We ran r2SCAN+U on NiIn2SnO6 (space group R3) (remark: without LO-TO splitting) and found that its highest-frequency Γ mode without LO–TO splitting is 634 cm-1.

When K3Cu2O4 (space group Cmcm, orthorhombic) is calculated with r²SCAN (remark: without LO-TO splitting), the highest-frequency Γ mode without LO–TO splitting is 644 cm-1.

When elpasolite Cs2KYF6 is calculated with r²SCAN (remark: has imaginary modes; without LO-TO splitting), the highest-frequency Γ mode without LO–TO splitting is 488 cm-1.

When In2Zr3OF12 (space group R-3m, rhombohedral) is calculated with r²SCAN (remark: without LO-TO splitting), the highest-frequency Γ mode without LO–TO splitting is 659 cm-1.

We ran r²SCAN on K4I2O9 (space group P6_3/mmc, hexagonal) (remark: has imaginary modes; without LO-TO splitting) and found that its highest-frequency Γ mode without LO–TO splitting is 823 cm-1.

When CoSeO3·H2O (space group P2_1/c, monoclinic) is calculated with r2SCAN+U+rVV10 (remark: without LO-TO splitting), the highest-frequency Γ mode without LO–TO splitting is 3579 cm-1.

We ran r2SCAN+rVV10 on CaAl2Si2-type BaMg2As2 (space group P-3m1) (remark: without LO-TO splitting) and found that its highest-frequency Γ mode without LO–TO splitting is 276 cm-1.

When AlAsO4 (space group P3121) is calculated with r²SCAN (remark: without LO-TO splitting), the highest-frequency Γ mode without LO–TO splitting is 1028 cm-1.